DFT results

formula, system, functional, remark, Arrhenius activation energy for reaction from the adsorbed state (250 °C) [eV], base-10 logarithm of the unimolecular rate constant from the adsorbed state in s⁻¹ at 250 °C, log10 of the reverse rate constant in s⁻¹ at 250 °C, "E_a for desorption of the gaseous product (Arrhenius, 250 °C) [eV]", decadic logarithm of the rate constant for release of the gaseous product from the surface in s⁻¹ at 250 °C, log10 of the reaction probability per surface collision at 250 °C
methyl-functionalized amorphous SiO2 (model of SiOCH) with 2.8 Si-CH3/nm² and 1.4 OH/nm², "reaction C3H9Si* + H2O → C3H10OSi + H* at a full inhibitor layer of (dimethylamino)trimethylsilane (bound by SiMe3(NMe2) + H* → SiC3H9* + C2H7N; 0.7 per nm²), 1.45 nm² cell, gas at 10 Pa", transition-state theory on optB88-vdW//r2SCAN+rVV10, r2SCAN+rVV10 missed its lab check on layers' densities and losses; one patch of a glass that a learned potential made; the slab may have a lower form, 1.35, -3.3, -3.1, 0.97, 8.2, -15.5